Simulation summary

compound  symmetry  system  theory  remark  result
LaRu2SiAs (100) surface  I4mm  12.6 Å thick film  HSE  -  near-Fermi-level density of states (DOS, window half-width ≈ 0.2 eV) 0.292 states/eV per atom
TiV2Mo  F-43m  -  r²SCAN  -  near-Fermi-level density of states (DOS, window half-width ≈ 0.2 eV) 1.720 states/eV per atom; mean magnitude of the group velocity on the Fermi surface 3.653 10⁵ m/s
ScPd5Zn4 (110) surface  P4/mmm  9.0 Å thick film  HSE  -  near-Fermi-level density of states (DOS, window half-width ≈ 0.2 eV) 0.272 states/eV per atom
Gd2Au2Sn  P4/mbm  -  r²SCAN  -  near-Fermi-level density of states (DOS, window half-width ≈ 0.2 eV) 0.455 states/eV per atom; near-EF spin polarization -8.56 %; max. atomic spin moment ms 6.839 Bohr magnetons
Au2InSn  R3m  (11-20) surface, 7.9 Å film  HSE  -  near-Fermi-level density of states (DOS, window half-width ≈ 0.2 eV) 0.311 states/eV per atom
ZrCo4P2 (001) surface  P42/mnm  3.5 Å thick film  r²SCAN  -  near-Fermi-level density of states (DOS, window half-width ≈ 0.2 eV) 0.430 states/eV per atom; near-EF spin polarization -97.99 %; max. atomic spin moment ms 1.688 Bohr magnetons
Ta5Nb4Pt (110) surface  P4/mmm  9.3 Å thick film  vdW-DF-cx  -  near-Fermi-level density of states (DOS, window half-width ≈ 0.2 eV) 1.069 states/eV per atom
Mg5Rh6Bi  -  (010)-cut slab, parent-cubic {110} orientation, thickness of about 13 Å, with replacement of the outermost magnesium by cadmium  MGGAC  doubtful  near-Fermi-level density of states (DOS, window half-width ≈ 0.2 eV) 0.426 states/eV per atom
La2AuCu  -  (110) film, about 8 Å thick (on the ordered crystal's own axes)  GGA-PBEsol  -  near-Fermi-level density of states (DOS, window half-width ≈ 0.2 eV) 0.971 states/eV per atom
Ba2PdO3 (001) surface  Immm  13.2 Å thick film  LDA  -  near-Fermi-level density of states (DOS, window half-width ≈ 0.2 eV) 0.159 states/eV per atom
In3Te (001) surface  Pnma  16.1 Å thick film  r²SCAN  doubtful  near-Fermi-level density of states (DOS, window half-width ≈ 0.2 eV) 0.359 states/eV per atom
MgNbCo2 (110) surface  Fm-3m  4.2 Å thick film  HSE  -  near-Fermi-level density of states (DOS, window half-width ≈ 0.2 eV) 0.425 states/eV per atom; near-EF spin polarization -31.19 %; max. atomic spin moment ms 1.594 Bohr magnetons
Ti2ZnGe3  -  (110)-cut slab, approximately 8 Å thick, indexed in the ordered unit cell, with Zr on the outermost Ti sites  HSE  -  near-Fermi-level density of states (DOS, window half-width ≈ 0.2 eV) 0.320 states/eV per atom
TiNb2C  P63/mmc  -  vdW-DF  -  near-Fermi-level density of states (DOS, window half-width ≈ 0.2 eV) 1.130 states/eV per atom
Fe3Ni2  Pmna  (001) surface, 11.3 Å film  GGA-PBEsol  -  near-Fermi-level density of states (DOS, window half-width ≈ 0.2 eV) 1.010 states/eV per atom; near-EF spin polarization -51.32 %; max. atomic spin moment ms 2.684 Bohr magnetons
Ni6ZnGa8 (0001) surface  R-3  9.7 Å thick film  N12  -  near-Fermi-level density of states (DOS, window half-width ≈ 0.2 eV) 0.359 states/eV per atom
WIr  -  (110)-cut slab, ca. 8 Å thick, outermost iridium exchanged for aluminum  HSE  -  near-Fermi-level density of states (DOS, window half-width ≈ 0.2 eV) 0.498 states/eV per atom
BaMnRuP2 (100) surface  I-4m2  3.9 Å thick film  GGA-PBEsol  -  near-Fermi-level density of states (DOS, window half-width ≈ 0.2 eV) 0.748 states/eV per atom; near-EF spin polarization -18.77 %; max. atomic spin moment ms 2.968 Bohr magnetons
CaRh2Ge2  P4/nmm  -  HSE  -  near-Fermi-level density of states (DOS, window half-width ≈ 0.2 eV) 0.352 states/eV per atom
SrRh2Zn2 (100) surface  I4/mmm  10.6 Å thick film  r²SCAN  -  near-Fermi-level density of states (DOS, window half-width ≈ 0.2 eV) 0.581 states/eV per atom
LiMgPtSb  F-43m  -  r²SCAN+rVV10  -  near-Fermi-level density of states (DOS, window half-width ≈ 0.2 eV) 0.091 states/eV per atom
SrPdNiAl5 (010) surface  Imm2  10.8 Å thick film  r²SCAN  -  near-Fermi-level density of states (DOS, window half-width ≈ 0.2 eV) 0.497 states/eV per atom
Au2Zn3 (100) surface  Fdd2  6.9 Å thick film  r²SCAN  -  near-Fermi-level density of states (DOS, window half-width ≈ 0.2 eV) 0.227 states/eV per atom
La4Sc  I4/mmm  -  rMS-RPBEl  -  near-Fermi-level density of states (DOS, window half-width ≈ 0.2 eV) 1.474 states/eV per atom